Simulation summary

| formula | system | method | remark | result |
|---|---|---|---|---|
| bare (111)-oriented nickel surface | ordered monolayer of the phosphonic acid C10H6F17O3P (R-PO(OH)2 → RPO3H* + ½ H2, R = 1H,1H,2H,2H-perfluorodecyl), 3.21 molecules per nm², 1 per cell | r2SCAN+rVV10 on rev-vdW-DF2 geometries | not checked against measurements | SAM formation energy per molecule vs the unfunctionalized surface and gas-phase precursor (negative if exothermic) -2.69 eV; φ (uncoated substrate) 5.02 eV |
| bare (110)-oriented tantalum surface | ordered monolayer of the alcohol C12H26O (R-OH → RO* + ½ H2, R = dodecyl), 5.21 molecules per nm², 2 per cell | rev-vdW-DF2 | not checked against measurements | SAM formation energy per molecule vs the unfunctionalized surface and gas-phase precursor (negative if exothermic) -3.03 eV; reaction energy per unit area relative to the uncoated surface and gas-phase molecules (negative = favorable) -15.8 eV/nm²; φ (uncoated substrate) 5.02 eV |
| bare (111)-oriented aluminum surface | ordered monolayer of the sulfonic acid C4H10O3S (R-SO3H → RSO3* + ½ H2, R = butyl), 3.63 molecules per nm², 1 per cell | BEEF-vdW on rev-vdW-DF2 geometries | not checked against measurements; a thicker slab binds a little more weakly | SAM formation energy per molecule vs the unfunctionalized surface and gas-phase precursor (negative if exothermic) -2.25 eV |
| α-quartz SiO2(10-10) with 7.6 vicinal silanols per nm² | ordered monolayer of the aminosilane C16H37NSi (O-H* + R-SiMe2(NMe2) → O-SiMe2R* + HNMe2, R = dodecyl), 2.55 molecules per nm², 2 per cell | BEEF-vdW on rev-vdW-DF2 geometries | not checked against measurements | SAM formation energy per molecule vs the unfunctionalized surface and gas-phase precursor (negative if exothermic) -1.40 eV |
| bare wurtzite ZnO(10-10) | ordered monolayer of the alcohol C8H18O (R-OH → RO* + H*, R = octyl, H* on a surface anion), 3.98 molecules per nm², 2 per cell | optB88-vdW on rev-vdW-DF2 geometries | not checked against measurements; protons moved, so the layer isn't quite the equation's product | SAM formation energy per molecule vs the unfunctionalized surface and gas-phase precursor (negative if exothermic) -2.30 eV |
| bare RuAl(110) | ordered monolayer of the thiol C12H26S (R-SH → RS* + ½ H2, R = dodecyl), 5.32 molecules per nm², 2 per cell | rev-vdW-DF2 | not checked against measurements; r2SCAN+rVV10's magnetism here may be an artefact | SAM formation energy per molecule vs the unfunctionalized surface and gas-phase precursor (negative if exothermic) -2.93 eV; reaction energy per unit area relative to the uncoated surface and gas-phase molecules (negative = favorable) -15.6 eV/nm²; φ (uncoated substrate) 4.94 eV |
| clean TiO$_2$ anatase (101) | ordered monolayer of the carboxylic acid C9H18O2 (R-COOH → RCOO* + H*, R = octyl, H* on a surface anion), 5.17 molecules per nm², 2 per cell | BEEF-vdW on rev-vdW-DF2 geometries | not checked against measurements | SAM formation energy per molecule vs the unfunctionalized surface and gas-phase precursor (negative if exothermic) -1.23 eV |
| adsorbate-free rutile-type SnO$_2$(110) | ordered monolayer of the alcohol C8H18O (R-OH → RO* + H*, R = octyl, H* on a surface anion), 4.66 molecules per nm², 2 per cell | rev-vdW-DF2 | not checked against measurements; sensitive to the slab's thickness; protons moved, so the layer isn't quite the equation's product | SAM formation energy per molecule vs the unfunctionalized surface and gas-phase precursor (negative if exothermic) -1.88 eV; reaction energy per unit area relative to the uncoated surface and gas-phase molecules (negative = favorable) -8.8 eV/nm² |
| bare (0001)-oriented cobalt surface | ordered monolayer of the thiol C12H10S (R-SH → RS* + ½ H2, R = biphenyl-4-yl), 4.76 molecules per nm², 2 per cell | BEEF-vdW on rev-vdW-DF2 geometries | not checked against measurements | SAM formation energy per molecule vs the unfunctionalized surface and gas-phase precursor (negative if exothermic) -1.63 eV; φ (uncoated substrate) 5.14 eV |
| bare (-111)-oriented monoclinic HfO$_2$ surface | ordered monolayer of the carboxylic acid C12H25NO2 (R-COOH → RCOO* + H*, R = 11-aminoundecyl, H* on a surface anion), 2.29 molecules per nm², 1 per cell | r2SCAN+rVV10 on rev-vdW-DF2 geometries | not checked against measurements | SAM formation energy per molecule vs the unfunctionalized surface and gas-phase precursor (negative if exothermic) -3.72 eV |
| bare Nb(110) | ordered monolayer of the phosphonic acid C8H19O3P (R-PO(OH)2 → RPO3H* + ½ H2, R = octyl), 3.72 molecules per nm², 2 per cell | BEEF-vdW on rev-vdW-DF2 geometries | not checked against measurements | SAM formation energy per molecule vs the unfunctionalized surface and gas-phase precursor (negative if exothermic) -3.18 eV; φ (uncoated substrate) 4.68 eV |
| clean NiAl(110) surface | ordered monolayer of the alcohol C8H18O (R-OH → RO* + ½ H2, R = octyl), 3.46 molecules per nm², 2 per cell | r2SCAN+rVV10 on rev-vdW-DF2 geometries | not checked against measurements | SAM formation energy per molecule vs the unfunctionalized surface and gas-phase precursor (negative if exothermic) -1.44 eV; φ (uncoated substrate) 4.86 eV |
| bare Pt(111) | ordered monolayer of the thiol C11H25NS (R-SH → RS* + ½ H2, R = 11-aminoundecyl), 5 molecules per nm², 1 per cell | BEEF-vdW on rev-vdW-DF2 geometries | not checked against measurements | SAM formation energy per molecule vs the unfunctionalized surface and gas-phase precursor (negative if exothermic) -1.62 eV; φ (uncoated substrate) 5.92 eV |
| bare Cu(110) | ordered monolayer of the phosphonic acid C10H6F17O3P (R-PO(OH)2 → RPO3H* + ½ H2, R = 1H,1H,2H,2H-perfluorodecyl), 3.19 molecules per nm², 2 per cell | r2SCAN+rVV10 on rev-vdW-DF2 geometries | not checked against measurements; a thicker slab binds a little more weakly | SAM formation energy per molecule vs the unfunctionalized surface and gas-phase precursor (negative if exothermic) -3.11 eV |
| bare (111)-oriented gold surface | ordered monolayer of the amine C4H11N (R-NH2 → RNH2*, R = butyl), 5.49 molecules per nm², 2 per cell | rev-vdW-DF2 | not checked against measurements; without the herringbone reconstruction; not every molecule is bonded to the surface | SAM formation energy per molecule vs the unfunctionalized surface and gas-phase precursor (negative if exothermic) -0.88 eV; reaction energy per unit area relative to the uncoated surface and gas-phase molecules (negative = favorable) -4.8 eV/nm² |
| bare rutile GeO2(110) | ordered monolayer of the sulfonic acid C18H38O3S (R-SO3H → RSO3* + H*, R = octadecyl, H* on a surface anion), 3.74 molecules per nm², 2 per cell | BEEF-vdW on rev-vdW-DF2 geometries | not checked against measurements; sensitive to the slab's thickness | SAM formation energy per molecule vs the unfunctionalized surface and gas-phase precursor (negative if exothermic) -2.57 eV |